DFT results

1. Sc2TiN3 (I4/mmm): r2SCAN atomic volume 11 A^3/atom